Computed values

## orthorhombic MgFeTi4O10 (space group Amm2, No. 38)
Boltzmann equation in r2SCAN+U results
remark: without scattering by spins
ratio of maximum to minimum directional lattice thermal conductivity at 300 K from the Boltzmann transport equation with r2SCAN+U: 1.21
lowest directional κ_L at 300 K (r2SCAN+U, phonon BTE): 6.80 W/m·K
κ_l,avg at T = 300 K from r²SCAN+U: 7.60 W/m·K

## monoclinic Mn5O8 (space group C2/m, No. 12)
Boltzmann equation in r2SCAN+U results
remark: without scattering by spins
ratio of maximum to minimum directional lattice thermal conductivity at 300 K from the Boltzmann transport equation with r2SCAN+U: 1.72
lowest directional κ_L at 300 K (r2SCAN+U, phonon BTE): 9.59 W/m·K
κ_l,avg at T = 300 K from r²SCAN+U: 13.73 W/m·K

## trigonal ZnMnTeO6 (space group P-31c, No. 163)
Boltzmann equation in r2SCAN+U results
remark: without scattering by spins
ratio of maximum to minimum directional lattice thermal conductivity at 300 K from the Boltzmann transport equation with r2SCAN+U: 2.04
lowest directional κ_L at 300 K (r2SCAN+U, phonon BTE): 4.94 W/m·K
κ_l,avg at T = 300 K from r²SCAN+U: 8.35 W/m·K

## monoclinic CrVO4 (space group C2/m, No. 12)
Boltzmann equation in r2SCAN+U results
remark: without scattering by spins
ratio of maximum to minimum directional lattice thermal conductivity at 300 K from the Boltzmann transport equation with r2SCAN+U: 2.07
lowest directional κ_L at 300 K (r2SCAN+U, phonon BTE): 9.29 W/m·K
κ_l,avg at T = 300 K from r²SCAN+U: 13.39 W/m·K

## rhombohedral CuFeO3 (space group R-3, No. 148)
Boltzmann equation in r2SCAN+U results
remark: without scattering by spins
ratio of maximum to minimum directional lattice thermal conductivity at 300 K from the Boltzmann transport equation with r2SCAN+U: 1.12
lowest directional κ_L at 300 K (r2SCAN+U, phonon BTE): 14.63 W/m·K
average lattice thermal conductivity at 300 K from the Boltzmann transport equation with r2SCAN+U: 15.21 W/m·K
average κ_lat (r2SCAN+U, 300 K, grain size 20 nm): 5.37 W/m·K

## double perovskite Sr2CuTeO6
Boltzmann equation in r2SCAN+U results
remark: without scattering by spins
ratio of maximum to minimum directional lattice thermal conductivity at 300 K from the Boltzmann transport equation with r2SCAN+U: 1.27
lowest directional κ_L at 300 K (r2SCAN+U, phonon BTE): 2.45 W/m·K
average lattice thermal conductivity at 300 K from the Boltzmann transport equation with r2SCAN+U: 2.89 W/m·K
average κ_lat (r2SCAN+U, 300 K, grain size 20 nm): 1.8 W/m·K

## O3-NaCrO2
Boltzmann equation in r2SCAN+U results
remark: without scattering by spins
ratio of maximum to minimum directional lattice thermal conductivity at 300 K from the Boltzmann transport equation with r2SCAN+U: 2.86
lowest directional κ_L at 300 K (r2SCAN+U, phonon BTE): 11.01 W/m·K
κ_l,avg at T = 300 K from r²SCAN+U: 24.66 W/m·K

## Ni2GeO4 (space group Fd-3m)
Boltzmann equation in r2SCAN+U results
remark: without scattering by spins
ratio of maximum to minimum directional lattice thermal conductivity at 300 K from the Boltzmann transport equation with r2SCAN+U: 1.00
lowest directional κ_L at 300 K (r2SCAN+U, phonon BTE): 37.18 W/m·K
average lattice thermal conductivity at 300 K from the Boltzmann transport equation with r2SCAN+U: 37.18 W/m·K

## monoclinic BaW2O6 (space group C2/m, No. 12)
Boltzmann equation in r2SCAN+U results
remark: without scattering by spins
ratio of maximum to minimum directional lattice thermal conductivity at 300 K from the Boltzmann transport equation with r2SCAN+U: 2.01
lowest directional κ_L at 300 K (r2SCAN+U, phonon BTE): 2.17 W/m·K
average lattice thermal conductivity at 300 K from the Boltzmann transport equation with r2SCAN+U: 3.54 W/m·K
average κ_lat (r2SCAN+U, 300 K, grain size 50 nm): 2.6 W/m·K

## orthorhombic MnGa2O4 (space group Imma, No. 74)
Boltzmann equation in r2SCAN+U results
remark: without scattering by spins
ratio of maximum to minimum directional lattice thermal conductivity at 300 K from the Boltzmann transport equation with r2SCAN+U: 1.13
lowest directional κ_L at 300 K (r2SCAN+U, phonon BTE): 15.63 W/m·K
κ_l,avg at T = 300 K from r²SCAN+U: 16.59 W/m·K

## monoclinic KV(HPO4)(PO4) (space group Pc, No. 7)
Boltzmann equation in r2SCAN+U results
remark: without scattering by spins
ratio of maximum to minimum directional lattice thermal conductivity at 300 K from the Boltzmann transport equation with r2SCAN+U: 1.93
lowest directional κ_L at 300 K (r2SCAN+U, phonon BTE): 0.77 W/m·K
κ_l,avg at T = 300 K from r²SCAN+U: 1.06 W/m·K

## CaCu2O3 (space group Cmmm)
Boltzmann equation in r2SCAN+U results
remark: without scattering by spins
ratio of maximum to minimum directional lattice thermal conductivity at 300 K from the Boltzmann transport equation with r2SCAN+U: 2.07
lowest directional κ_L at 300 K (r2SCAN+U, phonon BTE): 4.48 W/m·K
κ_l,avg at T = 300 K from r²SCAN+U: 6.92 W/m·K